First-principles data

Calculations on CsRbZnSe in F-43m with PET-OMat-S (machine-learned potential) yield a lowest optical phonon at the zone centre (negative if imaginary) of 41.20 cm⁻¹.
Calculations on Sr2CaPbTe4 in P2/m (+1% uniaxial strain along [001]) with DFT (PBEsol) yield a lowest optical phonon at the zone centre (negative if imaginary) of 39.55 cm⁻¹, a mean electronic relative permittivity of 8.145 and a long-wavelength refractive index (mean over directions) of 2.854.
Calculations on HfTaGe4 in C2/m with hybrid DFT (HSE06) yield a lowest optical phonon at the zone centre (negative if imaginary) of 108.0 cm⁻¹.
Calculations on rhombohedral Bi (+3% uniaxial strain along [1-100], other dimensions held) with PET-OMat-S (machine-learned potential) yield a lowest optical phonon at the zone centre (negative if imaginary) of 75.58 cm⁻¹.